Calculated properties

[RPBE+D3] hcp magnesium (P63/mmc): near-Fermi-level density of states (DOS, window half-width ≈ 0.2 eV) = 0.436 states/eV per atom
[GW (G0W0@PBE)] trigonal InScAl2N4 (P3m1): theoretical minimum direct band gap = 2.624 eV